Simulation summary

Si(100)-(2×1):H with one H on each dimer atom, etch step (*Si)2(*SiH)SiH + H2O(g) + H2O(g) → (*Si)2(*SiH)Si(OH) + H2(g) + H2O(g) (H2O replacing H, with a second H2O as the proton's relay), 1.18 nm² cell by r2SCAN+rVV10 -> Si-O separation at the saddle point (bond formed in the reaction) 1.78 angstrom, O-H separation at the saddle point (bond formed in the reaction) 1.11 angstrom, H-H distance at the transition state (a bond that the reaction forms) 1.23 Å, O-H distance at the transition state, a bond that the reaction breaks, shorter of two 1.09 angstrom, O–H distance at the saddle point, longer of two bonds broken by the reaction 1.35 angstrom, Si-H separation at the saddle point (bond broken in the reaction) 1.68 angstrom
a-InGaZnO4 cooled at a rate of 3 × 10¹² K/s, O atom (bonded to 1 In and 2 Ga; to 1 In, 2 Ga and 1 Zn without the defect; 2.42 Å from the defect) at an O vacancy (charge 0; the missing O was bonded to 1 In and 2 Ga; nearest metals Ga at 1.7 Å, In at 1.9 Å, Ga at 2.4 Å, In at 3.3 Å and Ga at 3.4 Å) by DFT-r2SCAN (remark: not checked against measurements; a learned potential made the glass; with the core hole its sign may differ) -> initial-state oxygen 1s core-electron binding energy minus its mean value in the film without defects 0.30 eV, ΔE_B(O 1s, initial state) with respect to the same site in the defect-free cell 0.15 eV